{"formula": "tetragonal ScHfGa", "sg": "P4/nmm, no. 129", "xc": "WC", "calculated VBM–CBM gap [eV]": 0.0}